DFT results

H2Mg2O3 [P-3m1]
functional: PBEsol+D3(BJ)
ΔH$_f$: -2.14 eV per atom

TiWN2 [P-6m2]
functional: RPA@r2SCAN
ΔH$_f$: -0.76 eV per atom

AlAsGa$_2$Sb$_2$ [Imm2]
functional: mBEEF
ΔH$_f$: -0.31 eV per atom

MgIn2Se2Te2 [C2]
functional: DFT-PBEsol
ΔH$_f$: -0.56 eV per atom

ordered CaSe$_{0.125}$S$_{0.125}$Te$_{0.75}$ [Pmm2]
functional: DFT-PBEsol
ΔH$_f$: -1.60 eV per atom

S$_3$Sr [Aea2]
functional: DFT-PBEsol
ΔH$_f$: -1.09 eV per atom

Na2BaSrSb2 [P-4m2]
functional: N12
ΔH$_f$: -0.57 eV per atom

Zr2Sn [I4/mcm]
functional: DFT (r2SCAN)
ΔH$_f$: -0.51 eV per atom

GeSi11 [Pmm2]
functional: DFT (r2SCAN)
ΔH$_f$: 0.01 eV per atom

CaTl2GeSe4 [I-42m]
functional: MACE-MPA-0 (machine-learned potential)
ΔH$_f$: -0.75 eV per atom

Al$_3$AsInSb$_3$ [Cm]
functional: hybrid DFT (HSE06)
ΔH$_f$: -0.31 eV per atom

AsC$_2$In$_3$Zr$_6$ [Cm]
functional: DFT-PBEsol
ΔH$_f$: -0.69 eV per atom

PbCdSSe [P63mc]
functional: hybrid DFT (HSE06)
ΔH$_f$: -0.55 eV per atom

As$_2$Ga$_6$InP$_5$ [R3m]
functional: hybrid DFT (HSE06)
remark: doubtful: it includes the strain energy of another functional's geometry
ΔH$_f$: -0.45 eV per atom

La2ZnGa [P4/mmm]
functional: hybrid DFT (HSE06)
remark: doubtful: it includes the strain energy of another functional's geometry
ΔH$_f$: -0.49 eV per atom

PtRh$_2$ [I4/mmm]
functional: SCAN
ΔH$_f$: -0.05 eV per atom

NNbS [P2$_1$/c]
functional: DFT (LDA)
ΔH$_f$: -1.06 eV per atom

CuLiSb$_2$Sr$_2$ [P-6m2]
functional: DFT (LDA)
remark: doubtful: it includes the strain energy of another functional's geometry
ΔH$_f$: -0.83 eV per atom

VW$_3$ [Fm-3m]
functional: MACE-MPA-0 (machine-learned potential)
ΔH$_f$: -0.09 eV per atom

NNbO$_2$Sr [P4mm]
functional: DFT-PBEsol
ΔH$_f$: -2.38 eV per atom

Rh$_9$Sb$_2$Ti [P-3m1]
functional: DFT (r2SCAN)
ΔH$_f$: -0.40 eV per atom

Mg2ZnCd3Se2Te4 [C2]
functional: DFT-PBEsol
ΔH$_f$: -0.61 eV per atom

BaLaSi2 [Cmcm]
functional: DFT-PBEsol
ΔH$_f$: -0.65 eV per atom

GeNi$_2$Pd$_2$Si [P4mm]
functional: RPA@PBEsol
remark: doubtful: it includes the strain energy of another functional's geometry
ΔH$_f$: -0.53 eV per atom